First-principles data

According to RPBE//r2SCAN+rVV10, the etch step (*O)2SiCl2 + HCl(g) + H2O(g) → (*O)SiCl3 + *OH + H2O(g) (HCl breaking the Si-O back bond, with H2O as the proton's relay; once the site has reacted with 1 HCl) on amorphous SiO2 surface with a coverage of 4.1 OH/nm² (at the Si that starts bonded to O at 1.60, O at 1.61, Cl at 2.02 and Cl at 2.04 Å, whose 1.61 Å bond breaks, 1.45 nm² cell) (remark: r2SCAN+rVV10 missed its lab check on barriers; a proton is already shared or passed in the adsorbed state; one patch of a glass that a learned potential made; one site of one small amorphous model; the surface is metastable, as it has a lower form) has an activation energy Ea with respect to the adsorbed reactant state of 1.20 eV and an effective barrier (largest energy rise from an earlier to a later state along the pathway, including desorption) of 1.20 eV.